Calculated properties

| compound | space group | system | functional | remark | result |
|---|---|---|---|---|---|
| polar orthorhombic HfO2 (space group Pca2_1) with 6.25% of the cations replaced by Al and 6.25% by Nb | - | (001)-oriented film at -2% epitaxial strain, biaxial, one Hf28Al2Nb2O64 special quasirandom structure, uniform switching through the t-phase | r²SCAN+rVV10 | the tetragonal structure is distorted | mean anion shift relative to the cation sublattice 0.559 Å; average effective charge carried by an anion during switching -2.04 e |
| (110) surface of CuCl | - | reaction Cu(THF)* + THF(g) → Cu(THF)2* at a top Cu atom (originally bonded to 3 Cl), 1.60 nm² slab cell | rev-vdW-DF2//r²SCAN+rVV10 | not checked against measurements; a state may be metastable; the whole slab distorted, so it may not be the real surface | reaction energy of the ligand's uptake -0.38 eV |
| Si2CN4 (silicon carbodiimide nitride) | Aea2 | titanium atom occupying a carbon lattice site | DD-RSH-CAM | - | minimum Ti–N interatomic distance in charge state -2 1.74 Å; titanium displacement from the lattice site in the -2 charge state 1.20 Å; minimum Ti–N interatomic distance in charge state -3 1.84 Å; titanium displacement from the lattice site in the -3 charge state 1.12 Å; minimum Ti–N interatomic distance in charge state -4 1.77 Å; titanium displacement from the lattice site in the -4 charge state 1.22 Å |
| β-Si3N4(0001) passivated by 6.0 NH2 and 6.0 NH per nm² | - | etch step (*N)2(*NH)Si(NH2) + HF(g) + MeOH(g) → (*N)2(*NH)SiF + CH3OH(g) + NH3(g) (HF replacing NH2, with MeOH as the proton's relay), 1.50 nm² slab cell | ωB97M-V//r²SCAN+rVV10 with a CCSD(T) cluster correction | not checked against measurements | energy of reaction between the separated reactants and the separated products -0.99 eV; energy of the adsorbed product state with respect to the separated reactants -1.77 eV; total desorption energy of both volatile products 0.78 eV |
| amorphous Si2N2O with 1.7 NH2, 3.4 OH and 3.4 NH per nm² | - | reaction NH2* + H2S → SH* + NH3 (surface group's replacement), A_cell = 1.18 nm² | RPBE//r²SCAN+rVV10 | not checked against measurements; a higher saddle may lie on the way; its edge-sharing tetrahedra may be unusually reactive; one patch of a glass that a learned potential made | ΔE‡ relative to the adsorbed reactants 0.73 eV; relative energy of the TS (separated reactants = 0) 0.73 eV |
| an O vacancy with added H near the interface of SiO2 on Si(001) | - | 0.3 Å into the Si from interface 1 | hybrid DFT (HSE06) | one site in one model | total spin magnetic moment (q = -1) 0.00 μB; nearest-neighbor distance of the H atom, to Si, charge state -1 1.702 Å; intrinsic atomic orbital charge, H atom, q = -1 -0.28 e |
| Cu (copper) | Fm-3m | ordered alloy with Be substituting for 1 of 16 Cu atoms, neutral Cu15Be cell of space group Im-3m, uniaxial tension along [110], other stress components relaxed | RPBE | not checked against measurements; earlier instabilities weren't tested | ideal tensile strength σ_ideal at the first Cauchy stress maximum 3.84 GPa; engineering strain at the peak of the tensile stress–strain curve 6.2 %; Δσ_ideal/σ_ideal(pure host) -13.4 % |
| monoclinic HfO2(-111) fluorinated to 18.3 F atoms/nm² | - | C atom (bonded to 2 H and 2 C) of intact adsorbed EtCOOH, adsorbed at an areal density of 0.76/nm² | r²SCAN on r²SCAN+rVV10 geometries | the surface is metastable, as it has a lower form; a bond of the surface opens | initial-state Bader charge of C (no core hole) 0.05 e; Bader charge of C with the core hole (hole charge included) -1.07 e; number of electrons gained by the adsorbate on core-hole formation from Bader analysis, which overestimates the charge transfer 0.10 |
| pristine rhodium (111) substrate | - | surface Rh atom (bonded to 9 Rh, and to Cl of the adsorbate; level with the adsorbate-free surface's top heavy atom; one of 4 alike) beside intact adsorbed WOCl4, adsorbed at an areal density of 1.01/nm² | r²SCAN ΔSCF on r²SCAN+rVV10 geometries | its lab check passed, but had no case like this; partly dissociated, with a bond stretched by over 18%; at best metastable, as a reacted form is lower | Rh 3d5/2 core-level binding energy relative to EF (calibrated against one experimental peak) 306.84 eV; ΔEB(Rh 3d5/2) relative to the substrate line -0.38 eV; initial-state contribution to the Rh 3d5/2 core-level shift relative to the substrate peak -0.45 eV; relaxation contribution to the Rh 3d5/2 chemical shift with respect to the substrate peak 0.07 eV |
| perfect crystal of hcp Ru | - | stretched perpendicular to the (10-13) plane at 0 K, zero lateral and shear strain, smallest unit cell, which cannot slip, positive values tensile | RPBE | - | σn at ε = 0% -0.1 GPa; σn at ε = 3% 14.9 GPa; σn at ε = 6% 26.0 GPa; σn at ε = 9% 33.4 GPa; σn at ε = 12% 35.4 GPa; σn at ε = 12.75% 34.9 GPa |
| O vacancy in the near-interface region of crystalline monoclinic HfO2(001) on amorphous SiO2 | - | 2.2 Å into the amorphous SiO2 from interface 1, total charge 0, reaction: among the atoms of Si-Si + HCl, a step that breaks Si-Si and Cl-H and forms Hf-Cl, Hf-O, Si-Cl, Si-O and Si-H | DFT (r2SCAN) | one path at one site in one model; not checked against measurements | EIS relative to neutral site + HCl(g) -0.23 eV; EFS − E(site⁰) − E(HCl, gas) -2.37 eV |
| Rh in place of one Si atom 5.4 Å below the Si-terminated C49-TiSi2(021) surface | - | axes a < c < b | rev-vdW-DF2 | the real surface would probably be partly covered by its own adatoms | z(Rh) − z(top atoms of clean surface) -5.54 Å; Rh offset from the lattice site 0.34 Å; minimum Rh–Si interatomic distance 2.42 Å; minimum Rh–Ti interatomic distance 2.63 Å; partial charge on Rh from Bader analysis -1.08 e; maximum relaxation distance of any host atom 0.25 Å |